Calculated properties

compound & space group & system & method & energy in PBEsol above the lower structure in its try's report [meV per atom] \\
\hline
Na3POS3 & R3m & compare: structure & PBEsol against the same structure & 17 \\
Th$_2$N$_2$Te & #164 & compare: structure & PBEsol against the same structure & 78 \\